DFT results

Task: estimate the r²SCAN+rVV10 result for triclinic NiTa$_2$Br$_{12}$ (space group P$\bar{1}$, #2).
Answer: crystal density 5.490 g/cm³, avg. NN distance r$_{NN}$ 2.489 Å, lattice parameter a 6.393 Å, cell length b 6.897 Å, unit-cell edge length c 11.20 Å and Br-site bond distance averaged over the first neighbor shell 2.540 Å

Q: What does HSE give for cubic Li$_2$PtH$_6$ (space group Fm$\bar{3}$m, #225) (-1% [110] uniaxial strain)?
A: The crystal density is 4.861 g/cm³, the avg. NN distance r$_{NN}$ is 1.785 Å, the shortest center-to-vertex distance in the H coordination polyhedron is 1.629 Å, the longest H bond length in the first coordination shell is 1.629 Å and the average strain perpendicular to the loading direction is 0.173 %.